DFT results

Task: estimate the r2SCAN molecular dynamics result for the oxygen recoil atom in InGaZnO₄ (layered Ga/Zn-ordered structure (b < a < c), 1 Ga + 3 In bonded neighbours, 182-atom box, T = 0 K, kick tilted about 3° from [001], 56° off the nearest bond direction, miss distance 1.7 Å to the O atom 4.5 Å ahead, single 15.7 eV run) (remark: may be off, as a trajectory didn't conserve energy well).
Answer: closest approach between any two indium atoms in the cell 3.06 angstrom, minimum In–O distance reached in the cell 1.80 angstrom, minimum In–Zn distance reached in the cell 3.13 angstrom, closest approach between any two oxygen atoms in the cell 2.05 angstrom, minimum O–Zn distance reached in the cell 1.73 angstrom and closest approach between any two zinc atoms in the cell 2.83 angstrom